Computed values

1. 4H-SiC in P63mc, F on C's site next to interstitial O, 4H polytype, charge 0, Cs symmetry: DFT (r2SCAN) average O–Si bond length (2 bonds of the defect O, 96-site supercell, single k-point) 1.637 Å, average F–Si bond length (2 bonds of the defect F, 96-site supercell, single k-point) 1.794 Å, net integrated spin magnetization 1 μ_B